CsS<sub>4</sub>Ta<sub>34</sub> in P4/mmm by r2SCAN → net magnetic moment 0.00 μB per atom